{"formula": "ZrIrGa5", "sg": "P4/mmm", "case": "neutral iridium-on-gallium antisite (IrGa) (12-fold site), 28-atom cell, chemical potentials of the pure elements", "xc": "GGA-PBEsol", "defect formation energy [eV]": -1.76}
{"formula": "V3Mo(110)", "sg": "Fm-3m", "case": "thickness t = 8.5 Å", "xc": "r²SCAN", "mean distance to the closest neighbouring atom [angstrom]": 2.512, "film thickness t from the outermost nuclear positions [angstrom]": 6.253, "shortest interatomic distance [angstrom]": 2.474}
{"formula": "Nb3In", "sg": "P4/mmm", "case": "tin at the indium position (SnIn), 1/8 substitution", "xc": "GGA-PBEsol", "electronic density of states near the Fermi level (within about 0.4 eV) [states/eV per atom]": 0.665}
{"formula": "rock-salt YN", "case": "magnesium at the yttrium position (MgY), 1/16 substitution", "xc": "HSE", "theoretical largest eigenvalue gap in the neighborhood of the Fermi level [eV]": 1.311, "theoretical energy separation between the highest filled and lowest empty states [eV]": 0.000, "expt.": "undoped YN (Fm-3m): band gap = 1.5 eV"}
{"formula": "Cr4AgZnTe4Se4", "sg": "Imm2", "xc": "r²SCAN", "V/N [Å³ per atom]": 23.9}
{"formula": "Sr2Ir3CuGa4", "sg": "P-4m2", "case": "neutral strontium vacancy (VSr), 30-atom cell, chemical potentials of the pure elements", "xc": "r²SCAN", "defect formation energy [eV]": 3.63}
{"formula": "Ca2SF2", "case": "(11-20) film, about 10 Å thick (on the ordered crystal's own axes), with Pb for the outermost Ca", "xc": "HSE", "theoretical lowest direct band-gap energy E_dir [eV]": 3.283}
{"formula": "CrCoGe", "sg": "P6_3/mmc", "case": "arsenic at the germanium position (AsGe), 1/12 substitution", "xc": "GGA-PBEsol", "substitutional energy [eV]": 0.01}
{"formula": "RbBrF6", "sg": "R-3m", "xc": "HSE", "V/N [Å³ per atom]": 17.3}
{"formula": "Ni5InP", "sg": "P4/mmm", "case": "arsenic at the phosphorus position (AsP), 1/4 substitution", "xc": "HSE", "electronic density of states near the Fermi level (within about 0.4 eV) [states/eV per atom]": 0.172}
{"formula": "LaIr2GaGe", "sg": "P4/nmm", "xc": "HISS", "electronic density of states near the Fermi level (within about 0.4 eV) [states/eV per atom]": 0.441}
{"formula": "CaAu2Zn5", "sg": "Immm", "case": "neutral gold-on-zinc antisite (AuZn) (10-fold site), 24-atom cell, chemical potentials of the pure elements", "xc": "PET-OMat-S (machine-learned potential)", "defect formation energy [eV]": -0.24}
{"formula": "W2TiMoS8", "sg": "Pmm2", "case": "phosphorus at the sulfur position (PS) (next to 2 Mo and 1 W), 1/32 substitution", "xc": "r²SCAN", "electronic density of states near the Fermi level (within about 0.4 eV) [states/eV per atom]": 0.312}
{"formula": "In4PAsSb2", "sg": "Amm2", "xc": "PET-OMat-S (machine-learned potential)", "K0 [GPa]": 42}
{"formula": "hexagonal Mn3Ge", "sg": "P6_3/mmc", "case": "iridium at the germanium position (IrGe), 1/6 substitution", "xc": "r2SCAN+rVV10", "electronic density of states near the Fermi level (within about 0.4 eV) [states/eV per atom]": 0.705, "spin polarization P close to the Fermi level [%]": -33.54, "total magnetization of the cell [μB]": 66.5, "largest atomic spin magnetic moment [μB]": 3.818}
{"formula": "FeCo4Cu3", "sg": "Pmmm", "xc": "PBEsol+DMFT", "max. long-lived d moment (PM state) [μB]": 2.178, "largest equal-time local magnetic moment of any d shell [μB]": 2.546}